## single Al adatom on β-Si3N4(10-10) with 4.5 NH2 and 4.5 NH per nm², not reacted with the substrate
DFT (PBEsol) results
remark: the same calculation in r2SCAN+rVV10 missed its lab check; may include a change of the surface itself
energy required to remove the adatom from the surface to vacuum as a free atom: 1.28 eV

## isolated Sb adatom on the clean, W-terminated WC(0001) surface, not reacted with the substrate
DFT (PBEsol) results
remark: the same calculation in r2SCAN+rVV10 missed its lab check
energy required to remove the adatom from the surface to vacuum as a free atom: 4.81 eV

## Pd adatom on Al(111), not reacted with the substrate
RPBE results
remark: the same calculation in r2SCAN+rVV10 missed its lab check
energy required to remove the adatom from the surface to vacuum as a free atom: 3.71 eV

## single Re adatom on one-layer MoSe2, not reacted with the substrate
r²SCAN+rVV10 results
remark: this method missed its lab check; rests on an intact structure that is metastable against reacting with the surface
energy required to remove the adatom from the surface to vacuum as a free atom: 1.29 eV